Computed values

r2SCAN+rVV10 gives Cl₂LiO₄Sb₃ [No. 38] a density of 5.20 g/cm³, an energy above competing phases of 12 meV/atom and a cohesive energy of 3.95 eV/atom.

r2SCAN gives F₁₈La₅Lu [No. 1] a density of 6.31 g/cm³, an energy above competing phases of 19 meV/atom and a cohesive energy of 6.13 eV/atom.